Simulation summary

Crystal	Space group	Case	Theory	Remark	Result
an extra Nb atom in hydrogenated amorphous silicon nitride (SiN:H) with 20% H	-	charge 0, mean over cells' lowest sites	HSE06 on r2SCAN geometries	not checked against measurements; the glass is a bond-switching model	dissolution energy with respect to a free Nb atom -4.97 eV
V_O–NH complex near the m-HfO<sub>2</sub>(001)/a-SiO<sub>2</sub> interface	-	z = 2.0 Å into amorphous SiO<sub>2</sub>, with z = 0 at interface 1	HSE06	one site in one model; this method missed its lab check	a<sub>iso</sub> (14N, atom with the most spin, q = +3) 22.9 MHz
Co	P63/mmc	step along [1-210] (that of faces tilted towards (10-10)) on the (10-11) surface, unreconstructed, terrace ending in a close pair of planes, one layer high, from the vicinal (20-21) surface with terraces 8.0 Å wide, lowest-energy edge termination in PBEsol, whose least coordinated atom is Co with 8 neighbours, for the Co atom with 9 neighbours within 2.92 Å	GGA-PBEsol	-	atomic shift from the bulk-truncated position perpendicular to the vicinal plane (positive toward the vacuum) 0.01 Å; average bond length change relative to bulk -0.3 %; centroid of the occupied d-projected DOS with respect to E<sub>F</sub> -2.06 eV; atomic magnetic moment 1.74 μ_B
amorphous ternary oxide containing indium and gallium in a mole ratio of 1 to 2	-	O atom (bonded to 2 In and 2 Ga; to 2 In and 1 Ga without the defect; 2.43 Å from the defect) at an O vacancy holding one H (charge +1; as H on metal; the missing O was bonded to 1 In and 3 Ga; nearest metals Ga at 1.9 Å, Ga at 1.9 Å, Ga at 2.4 Å, In at 2.7 Å and Ga at 3.2 Å)	r²SCAN	not checked against measurements; a learned potential made the glass; without the cell's charged background, about 0.2 eV higher per unit of positive charge; with the core hole its sign may differ	initial-state ΔBE(O 1s) vs. the O mean in the defect-free film 0.24 eV; O 1s binding energy shift in the initial-state approximation, relative to the same atom without the defect 0.37 eV
(110) surface of silicon with every outermost atom terminated by a single hydrogen atom	-	etch step (*Si)(*SiH)Si(OH)2 + H2O(g) + H2O(g) → (*Si)Si(OH)3 + *SiH2 + H2O(g) (H2O breaking the Si-Si chain bond, with a second H2O as the proton's relay; once the site has reacted with 1 H2O), A<sub>cell</sub> = 1.25 nm²	r2SCAN+rVV10	this method missed its lab check on barriers	E(TS) − E(adsorbed reactants) 1.86 eV; transition state energy E<sub>TS</sub> referenced to the free reactants 0.84 eV; ΔE‡_rev (adsorbed products → TS) 1.34 eV
amorphous In-Ga-Zn oxide (In:Ga:Zn = 5:1:6)	-	interstitial H (charge -1; with two electrons trapped on metals)	r²SCAN	not checked against measurements; a learned potential made the glass; without the cell's charged background, about 0.2 eV higher per unit of positive charge; with the core hole its sign may differ; most sites may ionize in a larger cell; some sites aren't minima in HSE06; most sites include a lasting rearrangement of the glass; most sites are probably less stable than at charge +1	site-averaged initial-state chemical shift of the O 1s binding energy (mean for O up to 4 Å from the defect, OH groups excluded, relative to their own defect-free values, 31 defect sites) -0.05 eV; initial-state O 1s core-level shift (CLS) in binding energy, averaged over non-OH O within a 4 Å radius of the defect versus the same atoms in the pristine host, lowest among 31 defect sites -0.18 eV; initial-state O 1s ⟨E<sub>B</sub>(with defect) − E<sub>B</sub>(without defect)⟩ over the same non-OH O atoms within 4 Å of the defect (maximum of 31 sites) 0.10 eV
amorphous Al2O3 between Mo(110) electrodes with 6.2 more O per nm²	-	Al atom (bonded to 4 O at 1.78 to 1.90 Å and 1 Mo at 3.14 Å; 2.2 Å from the defect's centre; 2.4 Å into the amorphous Al2O3 from the electrode's outer plane) at an O vacancy (1.2 Å outside the electrode's outer plane) in a stack	r2SCAN ΔSCF	atoms' shifts narrowly missed their lab check; one small model of the interface; the stack has a lower, rebuilt form; the frozen core made Al's shifts 12% off in test molecules	Al 2p core-level shift relative to the same atom in the defect-free structure -0.33 eV
dissociation of adsorbed SiBrCl into adsorbed SiCl and adsorbed Br on the Si-terminated (021) surface of ZrSi<sub>2</sub> (c < a < b setting)	-	-	RPBE//rev-vdW-DF2	not checked against measurements	Δ<sub>r</sub>E for separately adsorbed species -0.87 eV
the reaction Al(dmap)Cl* → AlCl* + dmap* on Al-terminated Ni2Al3(10-11)	-	dmap: 1-dimethylamino-2-propoxide	r2SCAN+rVV10//rev-vdW-DF2	this method puts whole depositions too far uphill	Δ<sub>r</sub>E for separately adsorbed species 0.01 eV
La,V co-doped antipolar orthorhombic Pbca ZrO<sub>2</sub> with 3.12% La and 3.12% V on the cation sites	-	no applied stress, one SQS realization with cell contents Zr<sub>30</sub>LaVO<sub>64</sub>	GGA-PBEsol	not checked against measurements	smallest of the three pseudocubic lattice parameters 5.033 Å; intermediate edge length of the pseudocubic cell 5.084 Å; pseudocubic long-axis length 5.253 Å
near-interface Ga dangling bond with three N back-bonds at SiO<sub>2</sub> on both polar faces of GaN	-	0.7 Å into the GaN from interface 1, the Ga face, (0001), of GaN against SiO2, total charge 0, reaction: among the atoms of Ga-H + HF, a step that breaks Ga-O and F-H and forms Ga-F and H-H	HISS	one path at one site in one model; a more direct path may be much lower; the H2 is bound to the site; an end point may not be fully relaxed; the top is that of the reactants' approach, before the bond breaks; the climb out of an intermediate well exceeds this barrier; more than one step, with one saddle converged; not checked against measurements	forward barrier height 0.30 eV
c-boron nitride	-	oxygen incorporated on the nitrogen sublattice complexed with silicon incorporated on the boron sublattice, charge state +1, total spin 1/2, point group approx. Cs	DD-PBE0 on HSE06 geometries	this charge is never the stable one	total spin-up minus spin-down population of the B atoms 0.55 electrons; total spin-up minus spin-down population of the N atoms 0.17 electrons; total spin-up minus spin-down population of the O atoms 0.12 electrons; total spin-up minus spin-down population of the Si atoms 0.16 electrons
fluorine-passivated α-Al<sub>2</sub>O<sub>3</sub>(0001) with 15.3 fluorine atoms per nm²	-	ligand transfer F* + AlCl(CH3)2 → CH3* + AlFCl(CH3), which hands CH3 to a top Al atom (originally bonded to 3 O and 3 F; already with 1 CH3 in place of as many F), 1.37 nm² slab cell	rev-vdW-DF2//r2SCAN+rVV10	r2SCAN+rVV10 missed its lab check on barriers; a lower path may exist; a surface atom is also pulled from its site; other bonds change too; the product has a lower form	overall activation barrier including product desorption (maximum energy increase from any state to a subsequent one) 1.85 eV
zircon (ZrSiO<sub>4</sub>)	-	yttrium incorporated on the zirconium sublattice complexed with the hydrogen interstitial, charge -1, spin 1/2, about C1 symmetry, nucleus: Zr with 8 O at 2.16 to 2.35 Å and 1 H at 2.55 Å, with the most spin	DD-PBE0 on HSE06 geometries	this charge is never the stable one	local spin population from Voronoi analysis 0.724 electrons
amorphous ternary oxide containing gallium and zinc in a mole ratio of 5 to 1	-	O atom (bonded to 3 Ga; 2.66 Å from the defect) at an O vacancy (charge 0; the missing O was bonded to 3 Ga; nearest metals Ga at 1.3 Å, Ga at 1.4 Å, Ga at 3.0 Å, Ga at 3.2 Å and Ga at 3.5 Å)	r²SCAN	such values missed their lab check; a learned potential made the glass; includes a lasting rearrangement of the glass	¹⁷O QCC (C_Q) 6.57 MHz; electric field gradient asymmetry parameter 0.50
rutile SnO<sub>2</sub>(110) bearing terminal and bridging OH at 4.7 and 4.7 nm⁻² respectively	-	surface O atom (bonded to H and Sn, and to Ti of the adsorbate; 0.1 Å above the adsorbate-free surface's top heavy atom) beside the adsorbed product of the step O-H* + TiCl4 → O-TiCl3* + HCl, areal coverage of 0.78 per square nanometer	r2SCAN on r2SCAN+rVV10 geometries	the product may have lower forms	O Bader charge (ground state) -1.29 e; Bader charge of O with the core hole (hole charge included) -0.82 e
vacancy-compensated Sc-doped Pca2₁ ZrO<sub>2</sub>, Sc on 12.5% of cation sites and vacancies on 3.12% of O sites	-	(001) film, -2% biaxial strain, Zr<sub>28</sub>Sc<sub>4</sub>O<sub>62</sub> SQS cell, homogeneous polarization switching via the tetragonal phase	r²SCAN	the same calculation in r2SCAN+rVV10 missed its lab check; the polar phase is strongly distorted; real films switch at far lower fields	intrinsic coercive field for forward switching, from the steepest slope of the energy path 6.8 MV/cm; backward intrinsic coercive field (maximum-slope estimate from the switching path) 5.6 MV/cm
4H-carborundum	-	gallium incorporated on the silicon sublattice complexed with the fluorine interstitial, 4H polytype, charge -1, spin 1/2, on the hexagonal site of Si, about C1 symmetry, nucleus: Si with 4 C at 1.83 to 1.89 Å, 1.83 Å from the atom with the most spin, mean of 2 alike	HSE06	this charge is never the stable one; the isotropic part lacks core polarization	²⁹Si A-tensor principal component of least magnitude 27.6 MHz; intermediate-magnitude principal value of the ²⁹Si hyperfine tensor 29.6 MHz; ²⁹Si principal hyperfine coupling constant of largest magnitude 31.5 MHz
electron-impact ion-pair formation from gas-phase GeCl<sub>3</sub>(OSiH<sub>3</sub>) yielding GeCl<sub>3</sub>⁻ and rearranged SiH<sub>3</sub>O⁺	-	-	CCSD(T)//ωB97X-D3(BJ)	not checked against measurements	thermochemical reaction threshold ΔE(0 K) 6.83 eV
rhombohedral lanthanum aluminum oxide	-	hafnium incorporated on the aluminum sublattice complexed with silicon incorporated on the aluminum sublattice, charge +2, atom: Si with 6 O at 1.78 to 1.82 Å, part of the defect	r2SCAN ΔSCF	such values missed their lab check; the frozen core may make Si's shifts 10 to 20% too large	Si 2p core-level shift with respect to Si_Al in the +1 charge state 0.08 eV; Si 2p initial-state CLS vs. Si_Al (q = +1) 0.06 eV; final-state contribution to the Si 2p core-level shift relative to Si on the Al site in charge state +1 0.02 eV
Cl_O in amorphous In-Ga oxide (In:Ga = 3:1)	-	site: O, original bond lengths: O–Ga 1.89 and 1.98 Å, O–In 2.15 and 2.45 Å	r²SCAN	a learned potential made the glass; not checked against measurements; one site in one model; includes a lasting rearrangement of the glass	reaction energy ΔE for V_O (charge +2) + ½Cl<sub>2</sub> → filled site (charge +1) with E<sub>F</sub> at the conduction band minimum (negative if favourable) -0.59 eV
first transition state in the aqueous cleavage of the Si-C bond of Si(OH)2-CH2 in the ring Si(OH)2CH2(SiH2CH2)2 (a cluster model of SiC or SiCO) by HF2⁻	-	3 further explicit waters, etchant at 1 mol/L, associative path; at this point: Si-F forms	ωB97M-V/SMD//B3LYP-D4	-	Wiberg bond order between the central Si and the leaving C 0.79; intrinsic atomic orbital (IAO) charge on the Si center 1.69 e; net atomic charge of the leaving C from IAO population analysis -1.11 e; Wiberg index for the partially formed Si-F bond 0.16
gallium(III) nitride (GaN)	P6<sub>3</sub>mc	Ga recoil, wurtzite-type, 192-atom supercell at 0 K, one trajectory, recoil atom 4-fold coordinated by N, launched with 61.6 eV along [-0.73 1 -0.27 -0.28], 43° from head-on with a bonding partner, N atom 3.6 Å along the launch line and 1.0 Å off it	r2SCAN molecular dynamics	-	distance of the primary knock-on atom (PKA) from its initial position at 58.05 fs 3.87 Å; distance of the primary knock-on atom (PKA) from its initial position at 85.77 fs 4.18 Å
a-InGaZnO<sub>4</sub> terminated by OH at an areal density of 6.9 nm⁻²	-	band of the bend of OH bonded to Hf and In (the higher in wavenumber of 2 such; one mode per cell) at the reacting site after the step O-HfCl3* + H2O → O-HfCl2(OH)* + HCl (earlier: HfCl4 binds at O-H and loses Cl as HCl), 1.2 nm² per periodic cell	GGA-PBEsol	not checked against measurements; one small patch, and a learned potential made the glass; other bonds also changed, which the equation doesn't show; the product may have lower forms	surface-normal component of the infrared intensity per cell 19 km/mol